Computed values

hP12-tungsten diboride (space group #194), (10-12)-oriented surface, terminated by W over B | r2SCAN | surface energy 2.4 J/m²
MgZrO3 (space group R3c), (11-20) surface, ending in half a plane of O over O, half a plane of O and Mg2Zr2 | r2SCAN | surface energy 1.7 J/m²